First-principles data

## Mg2Pd [Fd-3m], (110)-oriented surface
r²SCAN results
specific surface energy: 1.09 J/m²